Computed values

The (001) surface of LaPtGe2 [Cmcm] (6.6 Å film) was studied in r²SCAN+SOC, where its DOS within ~0.2 eV of E$_{F}$ equals 0.700 states/eV per atom.

The (100) surface of SrRuSi3 [I4mm] (8.4 Å film) was studied in r²SCAN+SOC, where its DOS within ~0.2 eV of E$_{F}$ equals 0.499 states/eV per atom.

The (11$\bar{2}$0) facet of hexagonal Co$_{4}$PdNi [P$\bar{6}$m2] (t$_{film}$ = 3.8 Å) was studied in WC, where its DOS within ~0.2 eV of E$_{F}$ equals 1.324 states/eV per atom, its spin polarization near the Fermi level equals -73.67 % and its maximum local spin moment equals 1.988 μB.

Within HSE06, orthorhombic W$_{2}$NiB$_{2}$ [Immm] is found to have a DOS within ~0.2 eV of E$_{F}$ of 0.218 states/eV per atom.

The (10$\bar{1}$1) facet of rhombohedral V$_{4}$Pt [R$\bar{3}$m] (t$_{film}$ = 7.0 Å) was studied in PBEsol, where its DOS within ~0.2 eV of E$_{F}$ equals 1.111 states/eV per atom.

Within MS-B86bl, the (100) facet of tetragonal ThRh$_{2}$B$_{2}$C [I4/mmm] (t$_{film}$ = 5.8 Å) is found to have a DOS within ~0.2 eV of E$_{F}$ of 0.557 states/eV per atom.

Within r²SCAN+SOC, orthorhombic Ba$_{2}$GaAsP [Pmmn] is found to have a DOS within ~0.2 eV of E$_{F}$ of 0.350 states/eV per atom.

A thin (110)-oriented layer of ZnAl$_{3}$ (~8 Å thick ({100} of the parent cubic lattice), outermost Al replaced by Cd) was studied in rev-vdW-DF2 (remark: doubtful), where its DOS within ~0.2 eV of E$_{F}$ equals 0.360 states/eV per atom.

monoclinic Cr$_{2}$AgS$_{4}$ [C2/m] was studied in HSE06, where its DOS within ~0.2 eV of E$_{F}$ equals 0.273 states/eV per atom, its spin polarization near the Fermi level equals 57.95 % and its maximum local spin moment equals 2.925 μB.

The (111) facet of L12 TiAl$_{3}$ [Pm$\bar{3}$m] (t$_{film}$ = 11.4 Å) was studied in PBEsol, where its DOS within ~0.2 eV of E$_{F}$ equals 0.386 states/eV per atom.

The (11$\bar{2}$0) facet of hexagonal V$_{4}$InAlC$_{2}$ [P$\bar{6}$m2] (t$_{film}$ = 4.4 Å) was studied in HSEsol, where its DOS within ~0.2 eV of E$_{F}$ equals 0.267 states/eV per atom.

Within LDA, the (010) facet of orthorhombic V$_{3}$W$_{2}$Mo$_{3}$ [Immm] (t$_{film}$ = 10.9 Å) is found to have a DOS within ~0.2 eV of E$_{F}$ of 0.741 states/eV per atom.